{"formula": "tetragonal RuCoNi2Si8", "sg": "I4/mmm", "case": "neutral Ni antisite on the Si site (Ni_Si) (site 2 of 2), 24-atom supercell, elemental reference states", "xc": "r²SCAN", "formation energy [eV]": 0.94}
{"formula": "monoclinic In2Ga2S3Se3", "sg": "C2", "case": "neutral In antisite on the Ga site (In_Ga), 30-atom supercell, elemental reference states", "xc": "PBEsol", "formation energy [eV]": -0.02}
{"formula": "tetragonal NiCo2Te4", "sg": "I41/amd", "case": "neutral interstitial Ni (Ni_i), 28-atom supercell, elemental reference states", "xc": "optB86b-vdW", "remark": "doubtful: it includes the strain energy of another functional's geometry", "formation energy [eV]": 0.42}
{"formula": "LaYAsSb", "sg": "R3m", "case": "neutral Sb vacancy, 28-atom cell, from the pure elements", "xc": "PBEsol", "formation energy [eV]": 2.72}
{"formula": "cubic Ba2As", "sg": "Fm-3m", "case": "neutral missing Ba atom (v_Ba), 24-atom cell, As-rich growth conditions", "xc": "PBEsol", "formation energy [eV]": -0.52}
{"formula": "triclinic Pb7S2Se2Te3", "sg": "P-1", "case": "neutral Se antisite on the Te site (Se_Te) (site 2 of 2), 28-atom supercell, elemental reference states", "xc": "LDA", "remark": "doubtful: it includes the strain energy of another functional's geometry", "formation energy [eV]": -0.25}
{"formula": "monoclinic Mg3Cd3S2Se4", "sg": "Cm", "case": "neutral missing Mg atom (v_Mg) (site 2 of 3), 36-atom supercell, elemental reference states", "xc": "r²SCAN+rVV10", "formation energy [eV]": 5.84}
{"formula": "trigonal MgZr6Bi2", "sg": "P31m", "case": "neutral Mg antisite on the Zr site (Mg_Zr) (12-fold site), 27-atom supercell, elemental reference states", "xc": "HSE06", "remark": "doubtful: it includes the strain energy of another functional's geometry", "formation energy [eV]": 0.43}
{"formula": "HfZr2O", "sg": "Pnna", "case": "neutral O vacancy, 32-atom cell, from the pure elements", "xc": "MACE-MPA-0 (machine-learned potential)", "formation energy [eV]": 5.60}
{"formula": "trigonal Fe6Ga2B", "sg": "P31m", "case": "neutral Fe antisite on the Ga site (Fe_Ga), 27-atom supercell, elemental reference states", "xc": "BEEF-vdW", "remark": "doubtful: it includes the strain energy of another functional's geometry", "formation energy [eV]": 1.01}
{"formula": "tetragonal Nb3Mo", "sg": "P4/mmm", "case": "neutral missing Mo atom (v_Mo), 32-atom cell, Mo-rich growth conditions", "xc": "HSE06", "remark": "doubtful: it includes the strain energy of another functional's geometry", "formation energy [eV]": 3.28}
{"formula": "orthorhombic CsRbAuP", "sg": "Amm2", "case": "neutral missing Au atom (v_Au), 32-atom supercell, elemental reference states", "xc": "rSCAN", "remark": "doubtful: it includes the strain energy of another functional's geometry", "formation energy [eV]": 1.88}
{"formula": "trigonal La2SnI2", "sg": "P-3m1", "case": "neutral missing Sn atom (v_Sn), 35-atom supercell, elemental reference states", "xc": "LDA", "remark": "doubtful: it includes the strain energy of another functional's geometry", "formation energy [eV]": 2.79}
{"formula": "monoclinic SnPt3S3Se5", "sg": "Pm", "case": "neutral Sn antisite on the Pt site (Sn_Pt) (next to 3 S and 3 Se), 24-atom supercell, elemental reference states", "xc": "rev-vdW-DF2", "remark": "doubtful: it includes the strain energy of another functional's geometry", "formation energy [eV]": 0.42}
{"formula": "GeSH2", "sg": "Cm", "case": "neutral S-on-Ge antisite, 36-atom cell, from the pure elements", "xc": "r²SCAN+rVV10", "formation energy [eV]": 2.19}
{"formula": "orthorhombic Ge5Si4C", "sg": "Imm2", "case": "neutral missing Si atom (v_Si) (site 2 of 4), 50-atom supercell, elemental reference states", "xc": "r²SCAN+SOC", "remark": "doubtful: it includes the strain energy of another functional's geometry", "formation energy [eV]": 2.73}
{"formula": "FePt3", "sg": "P63/mmc", "case": "neutral H interstitial, 24-atom cell, Pt-rich", "xc": "WC", "remark": "doubtful: it includes the strain energy of another functional's geometry", "formation energy [eV]": 0.21}
{"formula": "trigonal Ga3PAsSb", "sg": "P3m1", "case": "neutral missing As atom (v_As) (site 1 of 2), 36-atom supercell, elemental reference states", "xc": "N12", "remark": "doubtful: it includes the strain energy of another functional's geometry", "formation energy [eV]": 3.23}
{"formula": "orthorhombic Pb5S2Se3", "sg": "Immm", "case": "neutral missing Pb atom (v_Pb) (next to 2 S and 4 Se), 30-atom supercell, elemental reference states", "xc": "r²SCAN", "formation energy [eV]": 2.49}
{"formula": "rhombohedral Cd7S6Se", "sg": "R3m", "case": "neutral missing S atom (v_S) (site 4 of 6), 42-atom supercell, elemental reference states", "xc": "PBEsol", "formation energy [eV]": 2.75}
{"formula": "Ca3Bi2Sb", "sg": "P-31m", "case": "neutral Sb interstitial, 36-atom cell, from the pure elements", "xc": "HSE06", "remark": "doubtful: it includes the strain energy of another functional's geometry", "formation energy [eV]": 0.97}
{"formula": "tetragonal Zr2Cu2Si2AsP", "sg": "P4mm", "case": "neutral missing P atom (v_P), 32-atom supercell, elemental reference states", "xc": "r²SCAN", "formation energy [eV]": 2.59}
{"formula": "tetragonal Si11C", "sg": "P-4m2", "case": "neutral missing Si atom (v_Si) (site 5 of 6), 48-atom cell, Si-rich growth conditions", "xc": "r²SCAN", "formation energy [eV]": 3.42}
{"formula": "rhombohedral RuIr3O8", "sg": "R-3", "case": "neutral Ru antisite on the Ir site (Ru_Ir), 24-atom supercell, elemental reference states", "xc": "AM05", "remark": "doubtful: it includes the strain energy of another functional's geometry", "formation energy [eV]": -0.89}
{"formula": "monoclinic TaWMo2N4", "sg": "C2", "case": "neutral missing Mo atom (v_Mo) (site 2 of 2), 24-atom supercell, elemental reference states", "xc": "PET-OMat-S (machine-learned potential)", "formation energy [eV]": -0.72}
{"formula": "monoclinic Sr2FeAs2O6", "sg": "C2/m", "case": "neutral missing Sr atom (v_Sr), 33-atom supercell, elemental reference states", "xc": "PBEsol", "formation energy [eV]": 3.08}
{"formula": "tetragonal MgLa9Sn2", "sg": "P4/mmm", "case": "neutral Mg antisite on the La site (Mg_La) (site 2 of 4), 24-atom supercell, elemental reference states", "xc": "PET-OMat-S (machine-learned potential)", "formation energy [eV]": 0.43}
{"formula": "rhombohedral Ga2B5P6Sb", "sg": "R3m", "case": "neutral missing B atom (v_B) (site 5 of 5), 42-atom supercell, elemental reference states", "xc": "r²SCAN+D3(BJ)-ATM", "remark": "doubtful: a label or description may not fit the structure that was computed", "formation energy [eV]": 1.33}
{"formula": "tetragonal Ti3Ru2", "sg": "P4/mmm", "case": "neutral Ru antisite on the Ti site (Ru_Ti) (site 2 of 4), 40-atom cell, Ru-rich growth conditions", "xc": "PBEsol", "formation energy [eV]": -1.93}
{"formula": "cubic SnGe4SiN8", "sg": "F-43m", "case": "neutral Si antisite on the Ge site (Si_Ge), 28-atom supercell, elemental reference states", "xc": "LDA", "remark": "doubtful: it includes the strain energy of another functional's geometry", "formation energy [eV]": -2.16}
{"formula": "orthorhombic PtPd14Bi", "sg": "Amm2", "case": "neutral missing Pd atom (v_Pd) (site 5 of 7), 32-atom supercell, elemental reference states", "xc": "PBEsol", "formation energy [eV]": 1.53}
{"formula": "triclinic SrZn3Ga9", "sg": "P-1", "case": "neutral missing Ga atom (v_Ga) (next to 8 Ga, 2 Sr and 2 Zn), 26-atom supercell, elemental reference states", "xc": "PBEsol", "formation energy [eV]": 0.32}